When the (H_i–C_Si) defect complex in beta-Si3N4 (charge 0, spin 1/2, about Cs symmetry, nucleus: N with 1 C at 1.47 Å and 2 Si at 1.77 to 1.80 Å, 1.47 Å from the atom with the most spin, mean of 2 alike) is calculated with HSE06 (remark: this charge is never the stable one), the principal ¹⁴N hyperfine value (smallest in size) is 3.76 MHz, the principal ¹⁴N hyperfine value (middle in size) is 3.98 MHz, the principal ¹⁴N hyperfine value (largest in size) is 13.4 MHz and the core-polarization part of the isotropic ¹⁴N hyperfine coupling is -1.95 MHz.
When C on Al's site in wurtzite AlN (P63mc) (charge +2, spin 1/2, about Cs symmetry, nucleus: N with 3 Al at 1.88 to 1.90 Å, with the most spin) is calculated with HSE06, the principal ¹⁴N hyperfine value (smallest in size) is -13.1 MHz, the principal ¹⁴N hyperfine value (middle in size) is -13.3 MHz, the principal ¹⁴N hyperfine value (largest in size) is 99.6 MHz and the core-polarization part of the isotropic ¹⁴N hyperfine coupling is -37.2 MHz.
When the N_Ga defect in α-GaN (charge +1, spin 1/2, about C3v symmetry, nucleus: N with 3 N at 1.45 Å, part of the defect and with the most spin) is calculated with HSE06, the principal ¹⁴N hyperfine value (smallest in size) is 80.6 MHz, the principal ¹⁴N hyperfine value (middle in size) is 80.6 MHz, the principal ¹⁴N hyperfine value (largest in size) is 170 MHz and the core-polarization part of the isotropic ¹⁴N hyperfine coupling is -29.4 MHz.